Computed values

According to DFT-PBE, Co₂NiCu(100) (I4/mmm, #139) (3.4 Å thick film) has an electron work function of 4.7 eV.